{"formula": "clean CoSi2(111) surface with Si–Co–Si trilayer termination", "case": "Cl atom (in Cl2OW; bonded to W) of reacted WOCl4 (split into Cl2OW (on Co and Si), Cl (on Si) and Cl (on Co and Si)), coverage = 0.91/nm2", "xc": "r²SCAN+rVV10", "remark": "other products may be lower", "Cl-W bond distance [Å]": 2.30, "z − z(top heavy atom of the adsorbate-free surface) [Å]": 3.1}
{"formula": "α-cristobalite SiO2(101) with a single-silanol density of 4.9 nm⁻²", "case": "reaction O-AlEt2* + H2 → O-AlHEt* + C2H6 (co-reactant's ligand exchange; following O-H* + AlEt3 → O-AlEt2* + C2H6; the grafted Al is bonded to one O and one OH of the surface), cell area 1.63 nm²", "xc": "rev-vdW-DF2//r²SCAN+rVV10", "remark": "not checked against measurements", "E_ads before reaction (negative = bound) [eV]": -0.08, "reaction energy from separated reactants to separated products [eV]": -0.22, "reaction energy ΔE at the best site sampled, with reactants and products at infinite separation [eV]": -0.39, "reaction energy ΔE_r before product desorption, referenced to the separated reactants [eV]": 0.14}